We ran transition-state theory on rev-vdW-DF2//r²SCAN+rVV10 on the reaction AlMe2(OiPr) → AlMe(OiPr)* + Me* (AlMe2(OiPr) = isopropoxodimethylaluminium) at a full inhibitor layer of acetylacetone (enol) (bound by Hacac → C5H7O2* + ½ H2; 2.7 per nm²) on W (110), bare (1.48 nm² cell, gas at 10 Pa) (remark: not checked against measurements; from a constrained structure, not a true saddle; with estimated vibrations) and found that its log10 of the forward rate constant from the adsorbed state (s⁻¹) at 250 °C is 0.4.
We ran DD-r²SCAN on Te substituting for O (Te_O) in monoclinic HfO2 (on the O site with 4 Hf neighbours at a mean 2.20 Å, net spin 1 μB at charge +5 and 0 μB at charge +4, in a metastable form at charge +5) (remark: it has rearranged away from the named sites; one charge is never the lowest (negative U); an unsure charge correction; such values missed their lab check) and found that its Franck–Condon shift dFC in charge state +5, from the geometry of charge state +4 is 0.95 eV, its Huang-Rhys parameter for charge state +5, from the relaxed geometry of charge state +4 is 33, its ħΩ (charge +5, +5/+4 configuration coordinate) is 23 meV, its Franck–Condon shift dFC in charge state +4, from the geometry of charge state +5 is 1.18 eV, its Huang-Rhys parameter for charge state +4, from the relaxed geometry of charge state +5 is 41 and its ħΩ (charge +4, +5/+4 configuration coordinate) is 24 meV.
We ran r²SCAN+rVV10 on Co_3 on clean GaN(10-10) (lowest flat-lying form) and found that its min. d(Co–Co), intracluster is 2.25 angstrom, its d_min(N_surf) is 1.91 angstrom, its overall charge state of the cluster from Bader charge analysis is 0.59 e, its total Hirshfeld spin moment of the cluster is 5.4 μ_B and its adhesion energy of the cluster to the support, without cluster relaxation energy (positive = attractive) is 5.70 eV.
We ran r²SCAN-D4//ωB97X-D3(BJ) on the gas-phase dissociative ionization e⁻ + AlHMe → AlH + CH3⁺ + 2 e⁻ (remark: not checked against measurements) and found that its minimum energy thermochemically required for the reaction at 0 K is 12.25 eV.
We ran PBEsol + Boltzmann transport with a constant mean free path on C2CoY (Amm2) (r2SCAN structure, axes a < b < c) (remark: the same calculation in r2SCAN missed its lab check; the mean Hall coefficient's sign depends on the scattering that is assumed) and found that its normal Hall coefficient at 295 K (low field along a, negative for n-type conduction) is 7.16 ×10⁻¹⁰ m³/C, its ordinary RH (B ∥ b, B → 0, 295 K) is 1.69 ×10⁻¹⁰ m³/C, its low-field ordinary Hall coefficient RH at 295 K for B ∥ c is -8.63 ×10⁻¹⁰ m³/C and its ordinary Hall coefficient R0 in the weak-field limit at 295 K, averaged over directions (negative for electron-like carriers) is 0.074 ×10⁻¹⁰ m³/C.
When the gas-phase ion-pair formation e⁻ + CuCp2 → CuCp⁺ + Cp⁻ + e⁻ is calculated with r²SCAN-D4//ωB97X-D3(BJ) (remark: not checked against measurements), the minimum energy thermochemically required for the reaction at 0 K is 8.10 eV.
We ran RPBE + harmonic transition-state theory on rescaled r²SCAN geometries and vibrations on S interstitial migration in AlTi (P4/mmm) (in the fastest direction, along [001], under 1 bar of S2, as if the solution stayed dilute and no compound formed) (remark: not checked against measurements; run without spin, though r2SCAN would give the crystal moments) and found that its log₁₀[Φ/(atoms m⁻¹ s⁻¹)] at 100 °C is -7.9, its log₁₀[Φ/(atoms m⁻¹ s⁻¹)] at 400 °C is 3.6 and its log₁₀[Φ/(atoms m⁻¹ s⁻¹)] at 800 °C is 9.0.
When epitaxial Ta strained to the in-plane lattice of Au(111) is calculated with r²SCAN+rVV10, the minimum principal in-plane strain of the film relative to its bulk bcc (110) plane (tension positive) is -12.0 %, the maximum in-plane principal strain of the pseudomorphic layer relative to its own bcc (110) (positive if stretched) is 7.8 % and the εxx = εyy relative to fcc (111) at equal atomic volume (positive = tension) is -1.2 %.
When Ni(cyclo[CCHCHCHCH])(CH2CHCH2) adsorbed on Al/Ni-terminated NiAl(110) precovered with 3.2 I per nm² (0.94 nm² cell) is calculated with r²SCAN+rVV10//rev-vdW-DF2 (remark: the same calculation in rev-vdW-DF2 missed its lab check on clean surfaces; the layer rearranges into a higher form than its reference, and a lower one may exist), the formation energy relative to Ni(s), CH4(g) and H2(g) is 9.93 eV and the E_ads − E_ads(clean surface), positive if weaker is 0.29 eV.
We ran HSE06 on r²SCAN geometries on an In atom (neighbours O at 2.05, 2.06, 2.15 and 2.26 Å; H at 1.87 Å; nearest metal Ga at 3.10 Å; 1.87 Å from the defect) at an O vacancy holding two H (charge +1; as two H on metals; the missing O was bonded to 2 In, 1 Ga and 1 Zn; nearest metals In at 2.1 Å, Zn at 2.2 Å, Ga at 2.3 Å, In at 2.7 Å and Zn at 3.1 Å) in amorphous form of InGaZnO4 (remark: a learned potential made the glass; the structure isn't a minimum in HSE06; this method's Ga and In couplings were 30 to 70% too small in two measured radicals; the isotropic part lacks core polarization; this form is never the stable one in HSE06) and found that its isotropic ¹¹⁵In HFCC is 77.4 MHz, its principal hyperfine parameter Aii of ¹¹⁵In (smallest in magnitude) is 71.3 MHz, its second-strongest principal hyperfine coupling to the indium-115 nucleus is 71.5 MHz and its principal value of A(¹¹⁵In) with the largest magnitude is 89.6 MHz.
When the reaction O-H* + MoOF4 → O-MoOF3* + HF at a full inhibitor layer of bis(dimethylamino)dimethylsilane (bound by SiMe2(NMe2)2 + H* → SiC4H12N* + C2H7N; 2.1 per nm²), less one molecule per cell, on amorphous SiO2 with 4.1 OH per nm² (1.45 nm² cell, gas at 10 Pa) is calculated with transition-state theory on rev-vdW-DF2//r²SCAN+rVV10 (remark: not checked against measurements; one patch of a glass that a learned potential made; the reference layer relaxed to a lower form; the slab has a lower form; with estimated vibrations), the log10(net TOF / s⁻¹) at 250 °C, without competing reactions is -2.2, the log10(net TOF / s⁻¹) at 400 °C, without competing reactions is -1.8 and the log10(net TOF / s⁻¹) at 550 °C, without competing reactions is -1.6.
When a missing Ga atom (V_Ga) in zinc-blende GaP (F-43m) (charge 0, spin 3/2, about Td symmetry, nucleus: P with 3 Ga at 2.36 Å, with the most spin, mean of 4 alike) is calculated with PBEsol on HSE06 geometries, the N↑ − N↓ in the atom's Voronoi cell is 0.430 electrons.